First-principles data

According to HSE06 hybrid DFT, Ir_Ga in alpha-gallium nitride (charge -1, spin 3/2, about C3v symmetry, nucleus: Ir with 4 N at 2.11 to 2.14 Å, part of the defect and with the most spin) (remark: transition-metal guests' couplings missed their lab check; much of the isotropic part may be the PAW potential's error; the PAW potential made test molecules' isotropic parts too large; the orbital term is left out, and may be large; the isotropic part lacks core polarization; in a test radical the isotropic part was over 25% off the all-electron value) has an isotropic ¹⁹³Ir hyperfine coupling a of -64.4 MHz.